Compound; Symmetry; Theory; VB spin splitting [meV]; Conduction band spin-splitting energy [meV]
K2BaP2O7; R32; r2SCAN with spin–orbit coupling; 3; 0.00